Simulation summary

When CrBiCa2O6 (P21/m) is calculated with DFT-HSE06, the calculated band gap is 1.87 eV.
When In2Au8Cu3 (Cmmm) is calculated with DFT-r2SCAN, the ε″ (interband, 0.5 eV) is 79, the ε″ (interband, 0.75 eV) is 62, the ε″ (interband, 1 eV) is 48, the ε″ (interband, 1.25 eV) is 28, the ε″ (interband, 1.5 eV) is 18 and the ε″ (interband, 2 eV) is 7.8.